Calculated properties

pristine anatase TiO$_{2}$(101), ordered monolayer of the alcohol C4H10O (R-OH → RO* + H*, R = butyl, H* on a surface anion), coverage 5.17 molecules nm⁻², 2 per surface cell by BEEF-vdW on rev-vdW-DF2 geometries (remark: this kind of calculation missed its lab check; such changes were mostly too negative; protons moved, so the layer isn't quite the equation's product) => coating-induced vacuum level shift without band bending -2.09 eV
pristine (110) facet of W, ordered monolayer of the phosphonic acid C6H6F9O3P (R-PO(OH)2 → RPO3H* + ½ H2, R = 1H,1H,2H,2H-perfluorohexyl), coverage 3.54 molecules nm⁻², 1 per surface cell by rev-vdW-DF2 (remark: this kind of calculation missed its lab check; such changes were mostly too negative) => change in work function after coating (Δφ) -1.02 eV
hydroxylated α-Al$_{2}$O$_{3}$(0001) slab with 15.3 bridging OH per nm² of surface, ordered monolayer of the aminosilane C16H21NSi (O-H* + R-SiMe2(NMe2) → O-SiMe2R* + HNMe2, R = biphenyl-4-yl), coverage 3.41 molecules nm⁻², 2 per surface cell by BEEF-vdW on rev-vdW-DF2 geometries (remark: this kind of calculation missed its lab check; such changes were mostly too negative; includes a rearrangement of the surface) => coating-induced vacuum level shift without band bending 0.75 eV
pristine (111) facet of Cu, ordered monolayer of the alcohol C18H38O (R-OH → RO* + ½ H2, R = octadecyl), coverage 5.21 molecules nm⁻², 2 per surface cell by r2SCAN+rVV10 on rev-vdW-DF2 geometries (remark: this kind of calculation missed its lab check; such changes were mostly too negative) => change in work function after coating (Δφ) -1.51 eV